First-principles data

We ran r2SCAN+D3(BJ)-ATM on Sn substituting for Sb (site 4 of 4) in Ga5Al2Sb7 (I-4m2) (7.14% Sn) (remark: doubtful) and found that its net spin moment of the cell is 0.407 μB and its largest spin moment on one atom is 0.065 μB.
When La8PtAs3Te4 (R-3m) is calculated with TM, the density of states within about 0.4 eV of the Fermi level is 0.605 states/eV per atom.